Computed values

With DFT (r2SCAN), we obtain for Ta3BC2(001) [Pmmn] a surface energy per unit area of 1.62 J/m2.
Calculations on Fe8Al(11-23) [R-3] with DFT (r2SCAN) yield a surface energy per unit area of 2.53 J/m2.
Calculations on rhombohedral bismuth telluride(0001) with r²SCAN+rVV10 yield a surface energy per unit area of 0.15 J/m2.
With DFT (r2SCAN), we obtain for NaMgScTe3(01-15) [R3m] (remark: perhaps lowered by a distortion) a surface energy per unit area of 0.38 J/m2.
Calculations on B20 cobalt monosilicide(100) (spin-restricted) with DFT (PBEsol) yield a surface energy per unit area of 2.26 J/m2.
Calculations on TlInO2(OH)2(001) [Pm] with r²SCAN+rVV10 yield a surface energy per unit area of 0.95 J/m2.
Calculations on Na4SiTe4(100) [P-43m] with DFT (r2SCAN) yield a surface energy per unit area of 0.08 J/m2.
With DFT (r2SCAN), we obtain for Al2VO4(110) [P4122] a surface energy per unit area of 1.67 J/m2.